formula & symmetry & case & method & result \\
\hline
GeP & R$\bar{3}$m, no. 166 & at 600 K & r²SCAN+rVV10 & median velocity of phonons carrying heat along the worst-conducting direction 1.9 km s⁻¹; median relaxation time τ of the heat carriers in the most thermally resistive direction 220 ps \\
NbP2S8 & P-4n2 & at 300 K & DFT-r2SCAN & median group velocity of heat-carrying phonons along the direction of highest thermal conductivity 1.5 km s⁻¹; median phonon scattering time for heat-carrying modes in the direction of best heat conduction 24 ps \\
Sr$_{2}$MnZrS$_{5}$ & Cmc2$_{1}$, no. 36 & at 600 K & DFT-r2SCAN & median group velocity of heat-carrying phonons along the direction of highest thermal conductivity 1.5 km s⁻¹; median phonon scattering time for heat-carrying modes in the direction of best heat conduction 1.5 ps \\
gamma-InSe & - & at 300 K & r²SCAN+rVV10 & median group velocity of heat-carrying phonons along the direction of highest thermal conductivity 1.3 km s⁻¹; median phonon scattering time for heat-carrying modes in the direction of best heat conduction 42 ps \\
CuPS4 & C2/c & at 300 K & r²SCAN+rVV10 & median group velocity of heat-carrying phonons along the direction of highest thermal conductivity 4.4 km s⁻¹; median phonon scattering time for heat-carrying modes in the direction of best heat conduction 2.6 ps \\
Mg$_{3}$CoCl$_{8}$ & R$\bar{3}$m, no. 166 & at 300 K & r²SCAN+U+rVV10 & median group velocity of heat-carrying phonons along the direction of highest thermal conductivity 2.5 km s⁻¹; median phonon scattering time for heat-carrying modes in the direction of best heat conduction 6.2 ps \\
KYbS$_{2}$ & R$\bar{3}$m, no. 166 & at 300 K & DFT-r2SCAN & median velocity of phonons carrying heat along the worst-conducting direction 1.6 km s⁻¹; median relaxation time τ of the heat carriers in the most thermally resistive direction 34 ps \\
AgAl$_{3}$As$_{2}$Te$_{2}$ & P$\bar{4}$m2, no. 115 & at 600 K & r²SCAN+rVV10 & median group velocity of heat-carrying phonons along the direction of highest thermal conductivity 1.4 km s⁻¹; median phonon scattering time for heat-carrying modes in the direction of best heat conduction 3.5 ps \\
KAl(CO3)2 & R-3 & at 600 K & DFT-r2SCAN & median velocity of phonons carrying heat along the worst-conducting direction 2.0 km s⁻¹; median relaxation time τ of the heat carriers in the most thermally resistive direction 2.9 ps \\
alpha-quartz GeO$_{2}$ & P3$_{1}$21, no. 152 & at 600 K & DFT-r2SCAN & median group velocity of heat-carrying phonons along the direction of highest thermal conductivity 2.3 km s⁻¹; median phonon scattering time for heat-carrying modes in the direction of best heat conduction 5.2 ps \\
VOCl & Pmmn, no. 59 & at 600 K & r²SCAN+U+rVV10 & median velocity of phonons carrying heat along the worst-conducting direction 1.6 km s⁻¹; median relaxation time τ of the heat carriers in the most thermally resistive direction 31 ps \\
CuInMo$_{2}$O$_{8}$ & C2/c, no. 15 & at 300 K & DFT-r2SCAN & median velocity of phonons carrying heat along the worst-conducting direction 1.9 km s⁻¹; median relaxation time τ of the heat carriers in the most thermally resistive direction 7.6 ps \\
Ba$_{2}$ZnSnS$_{5}$ & Cmc2$_{1}$, no. 36 & at 300 K & r²SCAN+rVV10 & median group velocity of heat-carrying phonons along the direction of highest thermal conductivity 1.5 km s⁻¹; median phonon scattering time for heat-carrying modes in the direction of best heat conduction 8.3 ps \\
Bi$_{2}$OS$_{2}$ & P4/nmm, no. 129 & at 300 K & r²SCAN+rVV10 & median velocity of phonons carrying heat along the worst-conducting direction 1.5 km s⁻¹; median relaxation time τ of the heat carriers in the most thermally resistive direction 41 ps \\
AgMgCrF$_{6}$ & P$\bar{3}$1c, no. 163 & at 300 K & r²SCAN+U & median group velocity of heat-carrying phonons along the direction of highest thermal conductivity 1.5 km s⁻¹; median phonon scattering time for heat-carrying modes in the direction of best heat conduction 4.1 ps \\
AlWO$_{4}$ & C2/m, no. 12 & at 300 K & r²SCAN+U & median velocity of phonons carrying heat along the worst-conducting direction 2.7 km s⁻¹; median relaxation time τ of the heat carriers in the most thermally resistive direction 20 ps \\
Na2Cu2ZrS4 & C2/m & at 300 K & DFT-r2SCAN & median velocity of phonons carrying heat along the worst-conducting direction 2.0 km s⁻¹; median relaxation time τ of the heat carriers in the most thermally resistive direction 6.5 ps \\
Ba$_{2}$RuO$_{2}$Se$_{2}$ & C2/m, no. 12 & at 300 K & DFT-r2SCAN & median group velocity of heat-carrying phonons along the direction of highest thermal conductivity 1.4 km s⁻¹; median phonon scattering time for heat-carrying modes in the direction of best heat conduction 8.9 ps \\
LaYS$_{3}$ & P2$_{1}$/m, no. 11 & at 600 K & DFT-r2SCAN & median group velocity of heat-carrying phonons along the direction of highest thermal conductivity 1.6 km s⁻¹; median phonon scattering time for heat-carrying modes in the direction of best heat conduction 2.2 ps \\
Ba$_{2}$YInS$_{5}$ & Cmc2$_{1}$, no. 36 & at 600 K & r²SCAN+rVV10 & median group velocity of heat-carrying phonons along the direction of highest thermal conductivity 1.6 km s⁻¹; median phonon scattering time for heat-carrying modes in the direction of best heat conduction 4.2 ps \\
ScSbS$_{3}$ & P2$_{1}$/m, no. 11 & at 300 K & r²SCAN+rVV10 & median group velocity of heat-carrying phonons along the direction of highest thermal conductivity 2.0 km s⁻¹; median phonon scattering time for heat-carrying modes in the direction of best heat conduction 16 ps \\
BiInSe$_{3}$ & R3m, no. 160 & at 300 K & r²SCAN+rVV10 & median group velocity of heat-carrying phonons along the direction of highest thermal conductivity 1.2 km s⁻¹; median phonon scattering time for heat-carrying modes in the direction of best heat conduction 6.2 ps \\
ω-Ti & - & at 300 K & DFT-r2SCAN & median velocity of phonons carrying heat along the worst-conducting direction 2.2 km s⁻¹; median relaxation time τ of the heat carriers in the most thermally resistive direction 7.7 ps \\
Sr2Cu2TeO6Br2 & P21/c & at 600 K & DFT-r2SCAN & median velocity of phonons carrying heat along the worst-conducting direction 1.4 km s⁻¹; median relaxation time τ of the heat carriers in the most thermally resistive direction 5.9 ps \\